- hydroxylated (0001) surface of α-Al₂O₃ with a bridging OH density of 15.3 nm⁻², surface Al atom (bonded to 5 O; 1.4 Å below the adsorbate-free surface's top heavy atom) beside intact adsorbed BBr3, coverage 0.73 per nm²: r2SCAN+rVV10 (remark: a bond of the surface opens) smallest bonded Al–O distance 1.79 angstrom, longest Al–O bond length 1.89 angstrom